Task: estimate the transition-state theory with Eckart tunneling on PBE0-D3(BJ)//ωB97X-D3(BJ) result for the metathesis reaction Al(CH₃)₂Cl + SiH(CH₃)₃ → AlH(CH₃)Cl + Si(CH₃)₄ in the gas phase (remark: not checked against measurements).
Answer: log₁₀[k_∞(100 °C)/(cm³ molec⁻¹ s⁻¹)] -27.5, log₁₀[k_∞(200 °C)/(cm³ molec⁻¹ s⁻¹)] -25.0, log₁₀[k_∞(300 °C)/(cm³ molec⁻¹ s⁻¹)] -23.3 and log₁₀[k_∞(400 °C)/(cm³ molec⁻¹ s⁻¹)] -22.1

Q: What does transition-state theory with Eckart tunneling on ωB97M-V//ωB97X-D3(BJ) give for the gas-phase protolysis Al(CH3CH(CH3)O)(CH3O)(CH3) + CH3OH → Al(CH3CH(CH3)O)(CH3O)2 + CH4 (remark: this method missed its lab check on rates; overstated, as the saddle lies below the reactants)?
A: The log₁₀[k_∞(100 °C)/(cm³ molec⁻¹ s⁻¹)] is -13.7, the log₁₀[k_∞(200 °C)/(cm³ molec⁻¹ s⁻¹)] is -13.9, the log₁₀[k_∞(300 °C)/(cm³ molec⁻¹ s⁻¹)] is -14.1 and the log₁₀[k_∞(400 °C)/(cm³ molec⁻¹ s⁻¹)] is -14.2.

Task: estimate the transition-state theory with Eckart tunneling on ωB97M-V//ωB97X-D3(BJ) result for the gas-phase oxidative addition Rh(hfac)(CO)2 + NH3 → RhH(hfac)(NH2)(CO)2 (hfac: hexafluoroacetylacetonate) (remark: this method missed its lab check on rates; may be far slower at low pressure).
Answer: log₁₀[k_∞(100 °C)/(cm³ molec⁻¹ s⁻¹)] -36.5, log₁₀[k_∞(200 °C)/(cm³ molec⁻¹ s⁻¹)] -31.6, log₁₀[k_∞(300 °C)/(cm³ molec⁻¹ s⁻¹)] -28.4 and log₁₀[k_∞(400 °C)/(cm³ molec⁻¹ s⁻¹)] -26.0

Q: What does transition-state theory with Eckart tunneling on r2SCAN-D4//ωB97X-D3(BJ) give for the abstraction reaction Ga(C₂H₅)₃ + CF₃ → Ga(C₂H₄)(C₂H₅)₂ + CHF₃ in the gas phase?
A: The log₁₀[k_∞(100 °C)/(cm³ molec⁻¹ s⁻¹)] is -15.2, the log₁₀[k_∞(200 °C)/(cm³ molec⁻¹ s⁻¹)] is -15.1, the log₁₀[k_∞(300 °C)/(cm³ molec⁻¹ s⁻¹)] is -15.0 and the log₁₀[k_∞(400 °C)/(cm³ molec⁻¹ s⁻¹)] is -14.8.

Q: What does transition-state theory with Eckart tunneling on ωB97M-V//ωB97X-D3(BJ) give for the gas-phase protolysis Ru(CH3)Cp(CO)2 + CH3CH2OH → Ru(CH3CH2O)Cp(CO)2 + CH4 (remark: this method missed its lab check on rates; another path may be far faster)?
A: The log₁₀[k_∞(100 °C)/(cm³ molec⁻¹ s⁻¹)] is -43.8, the log₁₀[k_∞(200 °C)/(cm³ molec⁻¹ s⁻¹)] is -37.7, the log₁₀[k_∞(300 °C)/(cm³ molec⁻¹ s⁻¹)] is -33.7 and the log₁₀[k_∞(400 °C)/(cm³ molec⁻¹ s⁻¹)] is -30.9.

Q: What does transition-state theory with Eckart tunneling on r2SCAN-D4//ωB97X-D3(BJ) give for the gas-phase oxidative addition of CH₃OH to IrH(PF₃)₃ to form IrH₂(CH₃O)(PF₃)₃ (remark: the same calculation in ωB97M-V missed its lab check on rates; in ωB97M-V at 300 °C it's limited by the product's own Gibbs energy, so only an upper bound; a species has a lower, rearranged form; needs a change of spin, so may be far slower; may be far slower at low pressure; a path in another spin may be far faster; strong spin-orbit coupling is left out; a species is a high-lying triplet, not what would really form)?
A: The log10 of the high-pressure-limit rate constant (cm³ molecule⁻¹ s⁻¹) for the singlet pathway at 100 °C is -43.3, the log10 of the high-pressure-limit rate constant (cm³ molecule⁻¹ s⁻¹) for the singlet pathway at 200 °C is -37.0, the log10 of the high-pressure-limit rate constant (cm³ molecule⁻¹ s⁻¹) for the singlet pathway at 300 °C is -32.8 and the log10 of the high-pressure-limit rate constant (cm³ molecule⁻¹ s⁻¹) for the singlet pathway at 400 °C is -29.9.

Q: What does transition-state theory with Eckart tunneling on ωB97M-V//ωB97X-D3(BJ) give for the gas-phase oxidative addition of CH₃OH to [Ir(acac)(cod)] to give [IrH(CH₃O)(acac)(cod)] (acac: acetylacetonate, cod: 1,5-cyclooctadiene) (remark: this method missed its lab check on rates; may be far slower at low pressure)?
A: The log₁₀[k_∞(100 °C)/(cm³ molec⁻¹ s⁻¹)] is -33.2, the log₁₀[k_∞(200 °C)/(cm³ molec⁻¹ s⁻¹)] is -29.4, the log₁₀[k_∞(300 °C)/(cm³ molec⁻¹ s⁻¹)] is -26.8 and the log₁₀[k_∞(400 °C)/(cm³ molec⁻¹ s⁻¹)] is -25.0.

Task: estimate the transition-state theory with Eckart tunneling on PBE0-D3(BJ)//ωB97X-D3(BJ) result for the gas-phase oxidative addition Pt(acac)2 + CH4 → PtH(acac)2(CH3) (acac: acetylacetonate) (remark: the same calculation in ωB97M-V missed its lab check on rates; may be far slower at low pressure).
Answer: log₁₀[k_∞(100 °C)/(cm³ molec⁻¹ s⁻¹)] -34.0, log₁₀[k_∞(200 °C)/(cm³ molec⁻¹ s⁻¹)] -29.3, log₁₀[k_∞(300 °C)/(cm³ molec⁻¹ s⁻¹)] -26.2 and log₁₀[k_∞(400 °C)/(cm³ molec⁻¹ s⁻¹)] -24.0